{"formula": "CdSeTeZn", "sg": "P3m1", "xc": "PBE", "calculated E_gap [eV]": 0.77}
{"formula": "CoGeNiSi", "sg": "Pmmm", "case": "under 6 GPa pressure", "xc": "LDA", "calculated E_gap [eV]": 0.00}
{"formula": "Co8IrTa2Ti", "sg": "Cm", "xc": "LDA", "calculated E_gap [eV]": 0.00}
{"formula": "GeSiO4", "sg": "Cmmm", "case": "+1.5% uniaxial strain along [100]", "xc": "PBEsol", "calculated E_gap [eV]": 2.96}